## 1L-SnS₂/1L-BiTeBr
r2SCAN+rVV10 with HSE06 band edges results
remark: this method failed a lab check: barrier for holes
hole barrier from the lower sheet into the upper: 0.461 eV

## film of hexagonal GaN(10-10) on zircon-type TaBO₄(110)
r2SCAN+rVV10 results
interface dipole: 0.31 eV